Calculated properties

| formula | space group | method | average distance from I to its 2 nearest neighbors [angstrom] |
|---|---|---|---|
| orthorhombic Cl5Cs2IPbSn | Pmmm, No. 47 | PBE | 3.076 |